chalcopyrite As2CdGe, vanadium-for-germanium substitution, 1 in 8 by r2SCAN => a-axis length 5.976 Å, c 11.31 Å, average of the 4 shortest interatomic distances from the doping site 2.399 Å, relative change in volume per atom -0.240 %
hcp Co (P6_3/mmc, #194), substitutional sodium atom, 1 in 36 by PBEsol => a-axis length 2.469 Å, c 3.998 Å, average of the 12 shortest interatomic distances from the doping site 2.536 Å, relative change in volume per atom 1.611 %
SSe7Sn2V2 (Cm), P_Se defect (site 5 of 7), 14.3% P by r²SCAN+D3(BJ) => a-axis length 23.56 Å, b 3.599 Å, c 6.586 Å, average of the 3 shortest interatomic distances from the doping site 2.557 Å, relative change in volume per atom -5.010 %
CoRh2Te4, (001) surface slab, about 12 Å thick (on the ordered crystal's own axes) by PBEsol => a-axis length 3.949 Å, b 12.46 Å, average nearest-neighbor distance 2.544 Å, thickness excluding van der Waals radii 10.64 Å
AlRhRuSi (F-43m) by r2SCAN => a-axis length 5.881 Å, ρ 8.458 g/cm³, average nearest-neighbor distance 2.547 Å, min. internuclear distance 2.547 Å
RbScTe2 (R3m), S_Te defect (site 2 of 2), 1 in 14 by r2SCAN => a-axis length 4.289 Å, c 25.50 Å, average of the 3 shortest interatomic distances from the doping site 2.638 Å, relative change in volume per atom -1.933 %
Ga2RhSr6 (P31m) by r2SCAN => a-axis length 8.926 Å, c 4.454 Å
LiBa2AlS4 (P21/m), Br substituting for S (site 1 of 3), 1 in 16 by r2SCAN => a-axis length 7.284 Å, b 6.982 Å, c 8.255 Å, average of the 2 shortest interatomic distances from the doping site 2.672 Å, relative change in volume per atom 0.738 %